Computed values

Q: What does r²SCAN give for CuMnO3 (Cm)?
A: The ΔEf is -1.4 eV atom⁻¹.

Task: estimate the r²SCAN result for H6 Mg2 Ti1 (Immm).
Answer: mass per unit volume 2.33 g cm⁻³, formation energy ΔEcp relative to the most competing phases 38 meV/atom, atomisation energy per atom 2.78 eV atom⁻¹ and N(EF) 0.01 per eV per atom

Task: estimate the r2SCAN+rVV10 result for Ag2 Ba1 Se4 Si1 (I222).
Answer: ΔEf -0.9 eV atom⁻¹

Task: estimate the HSE06 result for FeSbO4 (P-421m).
Answer: cell volume per atom 11 Å^3/atom

Task: estimate the PBE result for C15 UIr₂.
Answer: maximum magnetic moment on an individual atom 1.41 μB, magnetic polarization J 0.00 T, absolute value of the spin polarization at EF 0.0 % and energy gain of the FM state over the most stable alternative spin configuration -1 meV per magnetic atom

Experimentally, Si (Fd-3m) has a cohesive energy of 4.63 eV per atom (0 K). Experimentally, Si (phase not stated) has a density of 2.33 g/cm³ (p+ diffused layer).
Q: What does r²SCAN give for Si (Cmmm) (no spin)?
A: The mass per unit volume is 2.26 g cm⁻³ and the atomisation energy per atom is 4.60 eV atom⁻¹.

Task: estimate the HSE06 result for BaHPO4·H2O (P1).
Answer: calculated VBM–CBM gap 7.0 eV

Q: What does r2SCAN+U+rVV10 give for Cl4 Mn1 Tl1 (R-3)?
A: The calculated VBM–CBM gap is 1.0 eV.

Task: estimate the the learned potential PET-OMATPES, at its own relaxed structure and not DFT's result for Ba2CoO3 (C2/c).
Answer: V0 (MLIP-relaxed structure) 18.86 Å^3/atom, formation energy from a machine learning potential at its own optimized geometries -2.279 eV atom⁻¹ and machine-learned force field energy above the hull of competing phases at MLFF-optimised geometries 43 meV/atom

Q: What does r²SCAN give for Au7 Be1 (C2/m)?
A: The mass per unit volume is 17.30 g cm⁻³, the formation energy ΔEcp relative to the most competing phases is 46 meV/atom and the N(EF) is 0.27 per eV per atom.

Task: estimate the HSE06 result for Ba2 Bi1 Dy1 O6 (Fm-3m) (remark: 4f levels left out).
Answer: calculated minimum direct energy gap 3.97 eV

Task: estimate the r²SCAN result for Ga2 Os1 Sc1 (P4/mmm).
Answer: cell volume per atom 16 Å^3/atom

Task: estimate the r2SCAN, on the structure from HSEsol result for Cu1 Lu1 S2 (P3m1).
Answer: ion-clamped dielectric constant from the r2SCAN meta-GGA 7.70

Q: What does r2SCAN+U give for F6 Mn1 Rb3 (I4₁/a) (remark: the magnetic order is undecided)?
A: The net spin moment is 0.4 μ_B/atom.

Task: estimate the HSE06 result for Al1 F5 K1 Na1 (P4/mmm).
Answer: calculated minimum direct energy gap 8.57 eV

Task: estimate the r²SCAN result for MgS2O6 (R-3).
Answer: mass per unit volume 2.60 g cm⁻³, formation energy ΔEcp relative to the most competing phases 32 meV/atom and atomisation energy per atom 4.51 eV atom⁻¹